DFT results

crystal, space group, system, functional, remark, result
Ti2SnPtSe8, C2/m, "sheet, 2 layers", PBEsol+DMFT, -, max. long-lived d moment (PM state) 0.040 μ_B; largest instantaneous d-electron local moment 1.477 μ_B
Te₃V₂, R3̄c, "neutral vacant vanadium site (Va(V)), simulation box of 30 atoms", PBEsol+DMFT, -, max. long-lived d moment (PM state) 2.324 μ_B; largest instantaneous d-electron local moment 2.753 μ_B
I₆MnRb₂, Fm3̄m, "(111)-oriented surface, 6.4-Å-thick slab", PBEsol+DMFT, -, max. long-lived d moment (PM state) 3.749 μ_B; largest instantaneous d-electron local moment 3.916 μ_B
B₂CoO₄, C2/c, -, PBEsol+DMFT, not the ground state, max. long-lived d moment (PM state) 2.874 μ_B; largest instantaneous d-electron local moment 2.896 μ_B
HfFe4Al, F-43m, "V substituting for Hf, 1 in 4", PBEsol+DMFT, -, max. long-lived d moment (PM state) 1.108 μ_B; largest instantaneous d-electron local moment 2.055 μ_B
CGaV₂ MAX phase, -, -, PBEsol+DMFT, -, max. long-lived d moment (PM state) 0.142 μ_B; largest instantaneous d-electron local moment 1.794 μ_B
Ni₂Pt, -, "(010)-oriented film, ≈11-Å-thick layer", PBEsol+DMFT, -, max. long-lived d moment (PM state) 0.576 μ_B; largest instantaneous d-electron local moment 1.069 μ_B; QP mass enhancement 2.147
Ge₂Mn₃, R3̄m, "(101̄1)-oriented surface, 4.2-Å-thick slab", PBEsol+DMFT, -, max. long-lived d moment (PM state) 1.951 μ_B; largest instantaneous d-electron local moment 2.707 μ_B; QP mass enhancement 2.753
Cu3O2F2, P21/c, "(010) surface, 9.0 Å film", PBEsol+DMFT, -, max. long-lived d moment (PM state) 0.909 μ_B; largest instantaneous d-electron local moment 0.962 μ_B
MoV3S8, P1, -, PBEsol+DMFT, -, max. long-lived d moment (PM state) 0.545 μ_B; largest instantaneous d-electron local moment 1.842 μ_B
Ca₂CdCuO₄, Cmmm, -, PBEsol+DMFT, -, max. long-lived d moment (PM state) 0.108 μ_B; largest instantaneous d-electron local moment 0.670 μ_B; QP mass enhancement 1.222
rock-salt MnN, -, -, PBEsol+DMFT, not the ground state, max. long-lived d moment (PM state) 3.732 μ_B; largest instantaneous d-electron local moment 3.905 μ_B
FeIrPt6, C2/m, "Al substituting for Fe, 1 in 4", PBEsol+DMFT, -, max. long-lived d moment (PM state) 2.864 μ_B; largest instantaneous d-electron local moment 3.021 μ_B
trilayer nickelate La₄Ni₃O₈, -, "selenium substituting for nickel (SeNi) (site 2 of 2), site fraction 1/6", PBEsol+DMFT, -, max. long-lived d moment (PM state) 0.652 μ_B; largest instantaneous d-electron local moment 1.056 μ_B
Mo₃S₄Te₄W, Pmm2, "neutral vacant molybdenum site (VMo) (next to 2 S), simulation box of 24 atoms", PBEsol+DMFT, -, max. long-lived d moment (PM state) 0.147 μ_B; largest instantaneous d-electron local moment 1.782 μ_B
MgAg2MnO4, P2/m, "neutral Ag vacancy (site 1 of 2), 32-atom cell", PBEsol+DMFT, -, max. long-lived d moment (PM state) 2.990 μ_B; largest instantaneous d-electron local moment 3.187 μ_B
Ni₄P₂Zr, P4₂/mnm, "(001)-oriented surface, 5.3-Å-thick slab", PBEsol+DMFT, -, max. long-lived d moment (PM state) 0.105 μ_B; largest instantaneous d-electron local moment 1.005 μ_B; QP mass enhancement 1.397
Co₃Ir₄PtSr₈, R3m, -, PBEsol+DMFT, -, max. long-lived d moment (PM state) 0.956 μ_B; largest instantaneous d-electron local moment 1.591 μ_B; QP mass enhancement 2.263
AuCuNi₂, P4mm, "(110)-oriented surface, 7.7-Å-thick slab", PBEsol+DMFT, -, max. long-lived d moment (PM state) 0.659 μ_B; largest instantaneous d-electron local moment 1.031 μ_B; QP mass enhancement 3.610
Ca2MnGaO5, Cm, -, PBEsol+DMFT, -, max. long-lived d moment (PM state) 3.867 μ_B; largest instantaneous d-electron local moment 3.952 μ_B
epsilon-Al₈Fe₅, -, "bismuth substituting for iron (BiFe) (13-fold site), site fraction 1/10", PBEsol+DMFT, -, max. long-lived d moment (PM state) 1.318 μ_B; largest instantaneous d-electron local moment 2.077 μ_B
RuIr3Co, C2/m, "(001) surface, 10.1 Å film", PBEsol+DMFT, -, max. long-lived d moment (PM state) 0.548 μ_B; largest instantaneous d-electron local moment 1.638 μ_B; QP mass enhancement 1.393
CrZn₄, I4/m, "(110)-oriented surface, 8.4-Å-thick slab", PBEsol+DMFT, -, max. long-lived d moment (PM state) 3.617 μ_B; largest instantaneous d-electron local moment 3.789 μ_B
AgCu2PS4, Pmn21, "Pd substituting for Cu, 1 in 8", PBEsol+DMFT, -, max. long-lived d moment (PM state) 0.027 μ_B; largest instantaneous d-electron local moment 0.467 μ_B